DFT results

| Formula | Space group | Case | Theory | Theoretical band gap [eV] |
|---|---|---|---|---|
| Ba2ScO3 | Immm | - | HSE06 hybrid DFT | 0.00 |
| AgKRbP | P21/m | - | DD-RSH-CAM | 2.29 |
| Ir3Ta | P63/mmc | cell parameters taken from TaNi3 | GGA-PBEsol | 0.00 |
| GaCo2Ge | Fm-3m | ε_biax = +4.5% in the (001) plane | PBEsol+DMFT | 0.00 |
| MoCr3Nb2 | R-3m | +1% (0001) biaxial strain, out-of-plane dimension fixed | GGA-PBEsol | 0.00 |
| GaPtMg2Sr | I4mm | - | M06-SX | 0.00 |
| BaGe2Te3 | P-3m1 | - | HSE06 hybrid DFT | 1.54 |
| Ti2GeSi2 | Immm | - | HSEsol | 0.00 |
| Rh2Ir | Immm | - | HSE06 hybrid DFT | 0.00 |
| gallium monoxide | Imm2 | uniaxial strain ε = -0.5% along [010] | HSE06 hybrid DFT | 2.83 |
| Al3Ag | P2/c | - | rev-vdW-DF2 | 0.00 |
| RhTi3Hf2 | R-3m | - | HSE06 hybrid DFT | 0.00 |